We ran rev-vdW-DF2 on the reaction SiICH3* → CH3* + SiI* on Si-terminated Mo5Si3(110) and found that its C-Si bond length in the transition state (breaking bond) is 2.27 Å, its imaginary frequency of the transition state (magnitude, rigid slab) is 272 cm^-1, its net Bader charge of the adsorbate at the transition state is -0.50 e and its zero-point energy correction to the forward activation energy is -0.05 eV.
We ran rev-vdW-DF2 on bond scission in SiH<sub>3</sub>CH<sub>3</sub>* to give CH<sub>3</sub>* and SiH<sub>3</sub>* on Si-terminated NbSi<sub>2</sub>(10-12) with a pre-existing F adlayer of 16.3 atoms per nm² (A = 1.53 nm²) (remark: the layer has a lower arrangement that the search missed; the surface itself rearranges; the layer rearranges into a higher form than its reference, and a lower one may exist; may include a further rebuilding of the surface; a lower path, on which other bonds change too, may exist) and found that its C-Si bond length in the transition state (breaking bond) is 2.36 Å, its imaginary frequency of the transition state (magnitude, rigid slab) is 423 cm^-1, its net Bader charge of the adsorbate at the transition state is 0.08 e and its zero-point energy correction to the forward activation energy is -0.02 eV.
When the reaction cyclo[C(CH2CH3)(Si)CHCHCHCH]* → (EtCp)* + Si* on Co/Si-terminated CoSi2(110) is calculated with rev-vdW-DF2, the C-Si bond length in the transition state (breaking bond) is 2.60 Å, the imaginary frequency of the transition state (magnitude, rigid slab) is 115 cm^-1, the net Bader charge of the adsorbate at the transition state is -0.33 e and the zero-point energy correction to the forward activation energy is -0.06 eV.
When SiH<sub>3</sub>CH<sub>3</sub>(ads) → CH<sub>3</sub>(ads) + SiH<sub>3</sub>(ads) on W(110) is calculated with rev-vdW-DF2 (remark: it probably has a faster way to split), the C-Si bond length in the transition state (breaking bond) is 2.41 Å, the imaginary frequency of the transition state (magnitude, rigid slab) is 274 cm^-1, the net Bader charge of the adsorbate at the transition state is -0.77 e and the zero-point energy correction to the forward activation energy is -0.03 eV.